the gas-phase dissociation AlCl2(Me-amd) → AlCl(Me-amd) + Cl, Me-amd: N,N'-dimethylacetamidinato
functional: CCSD(T)//ωB97X-D3(BJ)
remark: not checked against measurements
bond dissociation energy at 0 K: 5.35 eV

initially bare CoSi2(111), ending in a Si-Co-Si trilayer, after adsorbing 16.4 N per nm², 1.10 nm² cell
functional: r2SCAN+rVV10
remark: a rebuilt layer, which a real surface needn't reach; from a provisional projection; r2SCAN+rVV10's magnetism here may be an artefact
mean N-Si ICOHP for added N bonded to 3 Si: -7.82 eV
mean ICOBI per N–Si bond, added N with 3 Si neighbours: 0.78

sapphire (Al2O3), Te at the O position, net spin moment: 0 μB for charge +2, 1 μB for charge +1
functional: r²SCAN
remark: this method missed its lab check
trap level E_t − E_v (+2/+1): 2.68 eV
trap depth E_c − E_t (+2/+1): 4.47 eV

H interstitial near the Al2O3/In0.5Ga0.5As(110) interface, 6.0 Å into the amorphous Al2O3 from interface 2, the lower (110) face of In0.5Ga0.5As against Al2O3, bonded to 1 O at charge +1, bonded to 2 Al at charge -1
functional: HSE06
remark: one site in one model
net magnetic moment (spin only) in charge state +1: 0.00 μB
nearest-neighbor distance of the H atom, to O, charge state +1: 0.983 Å
intrinsic atomic orbital charge, H atom, q = +1: 0.39 e

clean GaSb (110), reaction Al (adatom) + Ga (top layer) → Al (top layer) + Ga (adatom) (incorporation of an adatom), periodic surface cell, 1.58 nm²
functional: r2SCAN+rVV10
remark: not checked against measurements
incorporation energy (negative if favorable): -0.36 eV

amorphous SiO2 bearing 4.1 OH groups per square nanometer, N atom (in a molecule with no bond to the surface; bonded to 2 H and C; accepting an H bond from O, donating an H bond to O) of intact adsorbed MeNH2, adsorbed at an areal density of 0.69/nm²
functional: r2SCAN ΔSCF on r2SCAN+rVV10 geometries
remark: not checked against measurements; one small patch, and a learned potential made the glass; the surface is metastable, as it has a lower form
core-level N 1s binding-energy shift (relative to N bonded to 2 H and C in gaseous MeNH2): 0.36 eV
initial-state part of the N 1s shift (relative to N bonded to 2 H and C in gaseous MeNH2): 1.52 eV
final-state (screening) part of the N 1s shift (relative to N bonded to 2 H and C in gaseous MeNH2): -1.16 eV

monoclinic Ga2O3, P at the O position, O site surrounded by 4 Ga atoms averaging 2.01 Å away, m_tot(q = +4) = 1 μB, m_tot(q = +3) = 0 μB
functional: HSE06
remark: it has rearranged away from the named sites; one charge is never the lowest (negative U); the same atoms are lower as another defect; an unsure charge correction; such energies were too low in their lab check
vertical emission energy for recombination of a conduction band electron with the defect in charge state +4: 0.75 eV
vertical optical transition energy for electron ionization at q = +3: 3.94 eV

silicon interstitial close to the SiO2/Si3N4 interface, 2.3 Å into the amorphous Si3N4 from interface 1, bonded to 2 N at charge +2, bonded to 1 N + 3 Si at charge -2, Fermi level at the VBM of amorphous Si3N4, against Si
functional: r²SCAN
remark: one site in one model; not checked against measurements
formation energy (q = 0): 2.52 eV

pristine monoclinic ZrO2(-111), O atom (bonded to C, and to Zr of the surface; one of 2 alike) of intact adsorbed CO2, adsorbed at an areal density of 0.75/nm²
functional: r2SCAN on r2SCAN+rVV10 geometries
Bader effective charge of oxygen in the ground state: -1.23 e
q_Bader(O) with the core hole (hole charge included): -0.71 e
gain in QTAIM electron population of the adsorbate due to the core hole (exaggerates the charge transfer): 0.37
spread of initial-state O 1s binding-energy shifts over like sites (maximum minus minimum): 0.11 eV

clean Si(001)-(2×1) under +3.0% biaxial strain, neutral Ga atom on Si's site, periodic surface cell, 2.51 nm²
functional: r2SCAN+rVV10
remark: a bare dimer is flat rather than buckled in some state; its electronic state is in doubt; on this stretched face a flat dimer may be lower; the reference has a trapped carrier, so it depends on that one's depth
d_mean of the Ga–host bonds, Ga in the 2nd atomic layer: 2.44 Å

β-Si3N4(0001) facet functionalized with F at 6.0/nm² and NH at 6.0/nm², ligand transfer F* + Si(CH3)3(NMe2) → NMe2* + SiF(CH3)3, which hands NMe2 to a top Si atom (originally bonded to 3 N and 1 F), 1.50 nm^2 surface supercell
functional: r2SCAN+rVV10
remark: this method missed its lab check on barriers
E_a from the adsorbed state: 2.19 eV
energy of the TS referenced to the separated reactants: 1.67 eV
activation energy of the reverse reaction, measured from the adsorbed products: 2.32 eV
max_(i<j) (E_j − E_i) along the reaction path, including desorption: 2.19 eV

o-HfO2 in Pca2_1, Ta at the Hf position complexed with La at the Hf position, charge +1, spin 1/2, about C1 symmetry, nucleus: O with 3 Hf at 2.03 to 2.15 Å, 4.54 Å from the atom with the most spin
functional: DD-PBE0 on HSE06 geometries
remark: a lower, rearranged state exists; the electron may be partly the host's own
¹⁷O hyperfine coupling (A_xx + A_yy + A_zz)/3: -2.90 MHz
electron–nuclear dipolar coupling constant T for ¹⁷O (A∥ = A_iso + 2T): -3.82 MHz
e²qQ/h for ¹⁷O: 1.49 MHz
local spin population from Voronoi analysis: 0.021 electrons

F at the Cu(001)/TiN(001) coincidence interface, area per solute 0.83 nm², supercell with 13:9 surface cells, rotation angle 33.7°, in-plane strains in TiN of 1.5% and 1.5%
functional: PBEsol
remark: the same calculation in r2SCAN missed its lab check; an idealized interface, with no sites tried inside the TiN
solute-induced change in the work of separation per solute atom in the Rice-Wang model, solute on the Cu side after fracture (negative = embrittling): -1.25 eV

aqueous H2O2–HCl oxidation of the Si–H bond of Si(GeH3)3–H as a molecular model of SiGe, extra explicit H2O: 3, etchant: 1 M and preassociated, oxidation: single-step
functional: ωB97M-V/SMD//B3LYP-D4
remark: this method missed its lab check; probably too high, as this functional overestimates saddles with a long O-O bond
gas-phase electronic energy component of the Gibbs free energy of activation at 25 °C: 60.8 kJ mol⁻¹
ΔΔG‡_solv (continuum model, 25 °C): 32.7 kJ mol⁻¹
ZPE contribution to ΔG‡ at 25 °C: -7.1 kJ mol⁻¹
ΔH‡_thermal (25 °C, excl. ZPE): 3.5 kJ mol⁻¹
activation entropy term −TΔS‡ at 25 °C: 48.5 kJ mol⁻¹

non-crystalline Ga-Zn oxide of metal composition Ga:Zn = 2:1, Zn atom (bonded to 4 O; 3.82 Å from the defect) at an O vacancy holding one H (charge +1; as H on metal; the missing O was bonded to 2 Ga and 2 Zn; nearest metals Zn at 1.9 Å, Ga at 1.9 Å, Zn at 2.4 Å, Ga at 2.4 Å and Zn at 3.4 Å)
functional: HSE06 on r2SCAN geometries
remark: such values missed their lab check; a learned potential made the glass
⁶⁷Zn C_Q: 26.2 MHz

a-InGaZnO4 at a low density of 5.24 g/cm³, Zn atom (bonded to 5 O; to 4 O without the defect; 3.97 Å from the defect) at an O vacancy with one H 3.1 Å away (charge -1; as H on metal; the missing O was bonded to 1 In, 2 Ga and 1 Zn; the metals nearest to the vacant site are Zn at 1.6 Å, In at 2.0 Å, Ga at 2.3 Å, In at 3.2 Å and Ga at 3.4 Å)
functional: LAK on r2SCAN geometries
remark: such values missed their lab check; a learned potential made the glass; it may ionize in a larger cell; metals trap two of the electrons, and in HSE06 such forms are almost never as stable as charge +1
⁶⁷Zn C_Q: 15.5 MHz